Au4BaCa2 [Immm] / DFT (PBE) / calculated bandgap: 0.0 eV
Li2NaSi [R-3m] / r2SCAN meta-GGA / calculated bandgap: 0.0 eV
CaS2Sn [P4/mmm] / HSE06 hybrid DFT / calculated bandgap: 0.0 eV
Ba3Ho4O9 [R-3c] / HSE06 hybrid DFT (remark: 4f levels left out) / calculated bandgap: 5.3 eV
BiScSn3Th3 [R3m] / r2SCAN meta-GGA / calculated bandgap: 0.0 eV
CsBi2Br7 [P-1] / HSE06 hybrid DFT / calculated bandgap: 3.7 eV
CuI4K3 [I-43m] / HSE06 hybrid DFT / calculated bandgap: 4.0 eV
Li2MgGeS4 [Pmn21] / HSE06 hybrid DFT / calculated bandgap: 3.9 eV
B2O6SrTi [R-3] / HSE06 hybrid DFT / calculated bandgap: 4.9 eV
Ge2S2Sb2Se2Te [P-3m1] / HSE06 hybrid DFT / calculated bandgap: 1.0 eV
Li2PbS4Sn [I-42m] / HSE06 hybrid DFT / calculated bandgap: 2.9 eV
BrCl2CsLi2 [Immm] / HSE06 hybrid DFT / calculated bandgap: 6.4 eV
KAsF6 [R-3] / HSE06 hybrid DFT / calculated bandgap: 8.2 eV
AuI4Li [P21/c] / HSE06 hybrid DFT / calculated bandgap: 1.2 eV
AsKSc2Te2 [P-3m1] / r2SCAN meta-GGA / calculated bandgap: 0.1 eV
PbS4Sr3 [Pm-3m] / HSE06 hybrid DFT / calculated bandgap: 1.9 eV